First-principles data

* CsKSi2 (I41/acd, No. 142): r²SCAN atomic volume 34.5 A^3/atom
* TiMo2O7F2 (C2/c): HSE06+D3 atomic volume 12.8 A^3/atom
* YNiO3 (R-3, No. 148): r2SCAN+U G-modulus 58 GPa, Young's modulus 157 GPa
* CsBa14GdNi16O32 (Pm): r2SCAN+U (remark: the magnetic order is undecided) net magnetic moment μ 0.08 μB/atom